1. orthorhombic Ga4BaO7 [Pmn21], evaluated at temperature T = 600 K: r²SCAN lattice thermal conductivity 0.97 W/(m K), isotopically pure lattice thermal conductivity 0.98 W/(m K), lattice thermal conductivity in 100 nm grains 0.94 W/(m K), lattice thermal diffusivity 0.36 mm²/s, isochoric heat capacity 2.67 MJ/(m³ K), heat capacity weighted anharmonic linewidth percent of frequency 6.6